DFT results

1. Na2CuPt2O6 (C2/m): DFT-r2SCAN magnetic moment 0.00 μB/atom
2. Ti2Te3 (P-1): r2SCAN+rVV10 magnetic moment 0.00 μB/atom
3. CuCdCr4S8 (F-43m): DFT-r2SCAN magnetic moment 0.79 μB/atom
4. Na6CoS4 (P63mc): DFT-r2SCAN magnetic moment 0.00 μB/atom
5. Ti4CoZn3 (P4/mmm): DFT-r2SCAN magnetic moment 0.00 μB/atom
6. Sr6FeTi3O14 (P4mm): r2SCAN+U magnetic moment 0.17 μB/atom
7. Ti2Ni9Pd (P4/mmm): DFT-r2SCAN magnetic moment 0.17 μB/atom
8. WMn2B4 (Immm): DFT-r2SCAN magnetic moment 0.60 μB/atom
9. Mn3PaO8 (C2/m): r2SCAN+U magnetic moment 0.83 μB/atom
10. Y3Si2 (P4/mbm): DFT-r2SCAN magnetic moment 0.14 μB/atom
11. OsBrCl3 (P21/c): r2SCAN+rVV10 magnetic moment 0.00 μB/atom
12. MnInPaO6 (P312): r2SCAN+U magnetic moment 0.00 μB/atom